Simulation summary

## gas-phase dissociative attachment (e + Zn(GeH3)Cl → GeH3⁻ + ZnCl)
ωB97M-V//ωB97X-D3(BJ) results
remark: not checked against measurements
thermodynamic threshold (T = 0 K): 1.33 eV

## a-InGaZnO4 with surface OH (rearranged structure) after OH → Cl exchange at 3.4 sites/nm², reaction OH(surface) + 1/2 Cl2(g) → Cl(surface) + 1/2 O2(g) + 1/2 H2(g), 1.16 nm^2 surface supercell
HSE06//r2SCAN+rVV10 results
remark: not checked against measurements; a rebuilt layer, which a real surface needn't reach; one patch of a glass that a learned potential made
average ΔE of reaction over the coverage range from zero to the present coverage: 0.94 eV

## decomposition of surface-bound HCOOH to surface-bound HCOO and H on Ru(0001) with 9.8 coadsorbed CO per nm², cell cross-section 1.02 nm^2
harmonic transition-state theory on r2SCAN+rVV10//rev-vdW-DF2 results
remark: the same calculation in rev-vdW-DF2 missed its lab check on clean surfaces' barriers; any barrier to entering the layer is left out
log10 γ (reaction probability per gas-phase collision with the surface, no blocking by the layer, 300 °C): 0.0

## WSi2 in No. 139, B_{i} migration
PBEsol on rescaled r2SCAN geometries results
remark: not checked against measurements
migration energy Em along [001] excluding zero-point energy: 1.77 eV
energy barrier for [001] diffusion with zero-point vibrational energy from r2SCAN: 1.74 eV

## Ca-Zr co-doped wurtzite Al0.75Sc0.25N with 2.08% Ca and 2.08% Zr on the cation sites, stress-free, Al34Sc12ZrCaN48 SQS supercell, one configuration, monodomain
r2SCAN+rVV10 results
remark: this method missed its lab check
piezoelectric coefficient d33: 15.4 pm/V
piezoelectric coefficient d31: -5.8 pm/V
piezoelectric coefficient d15: -3.0 pm/V
piezoelectric strain coefficient d33,f of a laterally clamped film, along c: 9.17 pm/V

## a free-standing (110) film of 8 cation layers cut from monoclinic (P21/c) HfO2, with 3 HCl taken up on each face per 38 Å² cell
r2SCAN+rVV10 results
remark: not checked against measurements; some molecules are loosely bound and turn easily; sensitive to the arrangement of H
average cation Bader charge in cation layer 7 (counted from the surface with the higher vacuum level): 2.64 e
average cation Bader charge in cation layer 8 (counted from the surface with the higher vacuum level): 2.58 e

## the reaction Mo(C2H5)F5* → MoF5* + C2H5* on Mo(110)
harmonic transition-state theory on r2SCAN+rVV10//rev-vdW-DF2 results
remark: the same calculation in rev-vdW-DF2 missed its lab check on barriers; only an estimate, as no saddle converged; a reactant or product has no intact minimum
300 °C reverse rate constant per site at unit coverages, log10(k/s⁻¹): 1.2

## wurtzite AlN with Mg on 16.7% of the cation sites and Ti on 16.7% of the cation sites, stress-free, one quasi-random Al32Mg8Ti8N48 cell
r2SCAN+rVV10 results
mean Z* of Al normal to the c axis: 2.64 e
average Born effective charge of Al, ∥ c: 2.78 e
mean Z* of Mg normal to the c axis: 1.87 e
average Born effective charge of Mg, ∥ c: 2.07 e
mean Z* of Ti normal to the c axis: 3.43 e
average Born effective charge of Ti, ∥ c: 3.72 e

## solid Al(C16H27N2)(Me)2 (C16H27N2 has SMILES CC(C)(C)C[N-]c1ccccc1NCC(C)(C)C), molecular crystal, space group P-1, Z = 2 in the primitive cell
rev-vdW-DF2 results
density ρ: 1.079 g cm⁻³

## the gas-phase reaction BMe2Br → BMe2 + Br
PBE0-D3(BJ) results
remark: not checked against measurements
bond-breaking enthalpy at 298 K: 436.6 kJ mol⁻¹
entropy of reaction, ΔS_rxn (T = 298 K, P = 1 bar): 134 J/(mol K)

## Ge dangling bond back-bonded to three Ge atoms near the GeO2/Ge(001) interface, 0.9 Å into the Ge from interface 1, total charge +1, reaction: Ge-H + H in a bond of the channel → bare Ge + H2
HSE06 + transition-state theory with a kT/h prefactor results
remark: one path at one site in one model; an end point may not be fully relaxed; more than one step, with one saddle converged; the reactants have a lower arrangement; not checked against measurements
lg(kf/s⁻¹), ZPE-corrected, at 125 °C: 0.9
lg(kf/s⁻¹), ZPE-corrected, at 400 °C: 6.0

## (111)-oriented silicon in which every top surface atom carries one H atom, etch step (*Si)3SiH + I(g) → (*Si)3Si• + HI(g) (I• taking H), supercell cross-section 1.15 nm²
RPBE//r2SCAN+rVV10 results
remark: r2SCAN+rVV10 missed its lab check on barriers; semilocal DFT tends to lower or remove radicals' barriers; the product is barely a minimum; the saddle may be that of another motion
reverse activation barrier with respect to the adsorbed final state: 0.00 eV